{"compound": "monoclinic hafnium oxide", "system": "Sr_Hf-Hᵢ, charge 0, spin 1/2, about C1 symmetry, nucleus: Hf with 7 O at 2.03 to 2.28 Å, 3.91 Å from the atom with the most spin", "method": "HSE06", "remark": "this charge is never the stable one; the isotropic part lacks core polarization", "principal component of A(¹⁷⁷Hf) with the smallest absolute value [MHz]": 4.88, "intermediate-magnitude principal value of the ¹⁷⁷Hf hyperfine tensor [MHz]": 4.99, "largest-magnitude principal value of the ¹⁷⁷Hf hyperfine tensor [MHz]": 15.1}